compound & symmetry & case & experimental value & functional & result \\
\hline
Al2CuIr & P4/mmm, No. 123 & - & - & PET-OMat-S (machine-learned potential) & formation energy from the elements -0.57 eV atom⁻¹ \\
bcc vanadium & - & at p = 4 GPa & V (Im-3m) at ambient pressure: a = 3.039 Å (293 K); V (cubic, Im-3m) at ambient pressure: density 6110 kg/m³ (298 K) & DFT (PBEsol) & a-axis lattice constant 2.940 angstrom; calculated density 6.658 g/cc; average nearest-neighbor distance 2.546 angstrom; shortest V nearest-neighbour distance 2.546 angstrom; maximum first-shell V–neighbour separation r_max 2.546 angstrom; volumetric strain -1.954 % \\